{"compound": "O-atom transfer NiCl2(g) + N2O(g) → NiOCl2(g) + N2(g)", "method": "r2SCAN-D4 on a saddle from the learned potential OrbMol-v2", "remark": "not checked against measurements; DFT didn't confirm this saddle; a far lower saddle may exist", "triplet-path TS energy relative to the isolated reactants (electronic, no ZPE) [kJ/mol]": 142.2}
{"compound": "SiHOCH(CH3)2 on the Si/Ti-terminated (0001) surface of Ti5Si3", "method": "r2SCAN+rVV10//rev-vdW-DF2", "remark": "the same calculation in rev-vdW-DF2 missed its lab check; run without spin, with rev-vdW-DF2's change with spin added; the program warned about an electronic state", "formation energy w.r.t. CH4(g) + H2O(g) + SiH4(g) + H2(g) [eV]": -0.41}